LaCo2As2 in I4/mmm, (101) surface, 7.5 Å film | PBEsol | surface energy 1.17 J/m2
ordered Ta₀.₅Nb₀.₅C (001) surface in I4₁/amd, No. 141, 4.4-Å-thick slab | r2SCAN+SOC (remark: doubtful: it includes the strain energy of another functional's geometry) | surface energy 1.74 J/m2
Sr8Ca in I4/mmm, (100) surface, 12.4 Å film | HSE06 (remark: doubtful: it includes the strain energy of another functional's geometry) | surface energy 0.42 J/m2
CsAuTe2Se in C2/c, (001) surface, 11.4 Å film | r2SCAN | surface energy 0.12 J/m2
Al₄PAsSb₂ (010) surface in Cm, No. 8, 8.3-Å-thick slab | PBEsol | surface energy 0.68 J/m2
MnFe2Ni2 in R-3m, (0001) surface, 4.0 Å film | PET-OMat-S (machine-learned potential) | surface energy 2.17 J/m2
Ir2Rh in I41/amd, (001) surface, 17.2 Å film | r2SCAN | surface energy 2.90 J/m2
Ga₃Al₂P₂Sb₃ (11-20) surface in R3m, No. 160, 4.1-Å-thick slab | PBEsol | surface energy 0.49 J/m2
Ta₂Nb₂CN₃ (11-20) surface in P-3m1, No. 164, 7.7-Å-thick slab | r2SCAN | surface energy 2.54 J/m2
Si4CGe3 in P3m1, (11-20) surface, 5.5 Å film | vdW-DF2 (remark: doubtful: it includes the strain energy of another functional's geometry) | surface energy 0.56 J/m2
Ag₂CuSnTe₄ (silver copper tin telluride) in I-42m, No. 121, (100) surface plane, 12.2-Å-thick slab | PBEsol | surface energy 0.48 J/m2
ordered Hg₀.₅Zn₀.₅S (010) surface in Cm, No. 8, 5.9-Å-thick slab | GAM (remark: doubtful: it includes the strain energy of another functional's geometry) | surface energy 0.31 J/m2
Ca₂RuSi₂ (calcium ruthenium silicide) in C2/m, No. 12, (010) surface plane, 6.4-Å-thick slab | HSE06 (remark: doubtful: it includes the strain energy of another functional's geometry) | surface energy 1.27 J/m2
Sc2NiIn in P4/mmm, (110) surface, 4.5 Å film | r2SCAN | surface energy 1.14 J/m2
Ta-Cu-Zn compound TaCuZn₂ in P4mm, No. 99, (110) surface plane, 5.9-Å-thick slab | PBEsol | surface energy 1.94 J/m2
cubic Rb₃Bi (110) surface, 6.3-Å-thick slab | PBEsol | surface energy 0.17 J/m2